Calculated properties

## Ti47VBeGe47 in Pm
r2SCAN results
mean atomic volume: 15.8 A^3/atom

## CoPt4 in I4/mmm
PBEsol results
surface energy weighted by Wulff facet area fractions: 2.01 J m⁻²
Wulff shape flatness: 1.06
elongation of the crystal's equilibrium form: 1
sphericity (Wulff construction): 0.92
formation energy of a 5-nanometer particle: 0.184 eV atom⁻¹